Simulation summary

the (0 1 0) TiSi surface [Cmmm, no. 65] (8.4 Å film) was studied in AM05 (remark: doubtful: it includes the strain energy of another functional's geometry), where its surface energy equals 1.46 J/m2.

Within MEAM (force field), the (10-10) surface of L11 CoPt [R-3m] (6.2 Å film) is found to have a surface energy of 2.40 J/m2.

the (11-20) HfWN2 surface [P-6m2, no. 187] (7.4 Å film) was studied in GGA-PBE, where its surface energy equals 2.33 J/m2.

the (1 0 0) VWSi4 surface [Cmmm, no. 65] (11.2 Å film) was studied in r²SCAN, where its surface energy equals 2.31 J/m2.

the (0 0 1) pyrite-type SnO2 surface [Pa-3, no. 205] (7.7 Å film) was studied in GGA-PBEsol, where its surface energy equals 1.63 J/m2.

Within LDA, the (1 0 0) AgCuAl surface [Imm2, no. 44] (7.6 Å film) (remark: doubtful: it includes the strain energy of another functional's geometry) is found to have a surface energy of 1.61 J/m2.

The (010) surface of Ga3AlSb4 [Cm] (8.7 Å film) was studied in GGA-PBEsol, where its surface energy equals 0.57 J/m2.

Within GGA-PBE, the (10-10) surface of wurtzite ZnS [P63mc] (13.3 Å film) is found to have a surface energy of 0.38 J/m2.

Within GGA-PBE, the (1 0 0) NbAs2 surface [C2/m, no. 12] (16.4 Å film) is found to have a surface energy of 1.43 J/m2.

Within r²SCAN+D3(BJ), the (11-20) CdZnSSe surface [R3m, no. 160] (10.0 Å film) (remark: doubtful: it includes the strain energy of another functional's geometry) is found to have a surface energy of 0.42 J/m2.

Within r²SCAN, the (1 0 0) BaNiS2 surface [P4/nmm, no. 129] (4.4 Å film) (remark: doubtful: it includes the strain energy of another functional's geometry) is found to have a surface energy of 0.66 J/m2.

the (0 0 1) face-centered cubic Pd surface (11.6 Å film) was studied in r²SCAN+SOC, where its surface energy equals 1.75 J/m2. Measurements on Pd (fcc, Fm-3m) find a mean surface energy of 2.1 J/m².

Within r²SCAN, the (1 0 0) Sc2S2Se surface [I-4m2, no. 119] (5.7 Å film) is found to have a surface energy of 0.60 J/m2.

Within MACE-MPA-0 (machine-learned potential), the (100) surface of ZnSnO3 [C2/m] (6.3 Å film) is found to have a surface energy of 0.64 J/m2.

Within PBE+rVV10L, the (11-20) surface of WC-type MoN [P-6m2] (8.6 Å film) (remark: doubtful: it includes the strain energy of another functional's geometry) is found to have a surface energy of 2.29 J/m2.

the (1 0 0) Li3Cl2I surface [I4/mmm, no. 139] (5.8 Å film) was studied in LDA (remark: doubtful: the cell's symmetry or starting geometry may have kept it from a lower structure), where its surface energy equals 0.34 J/m2.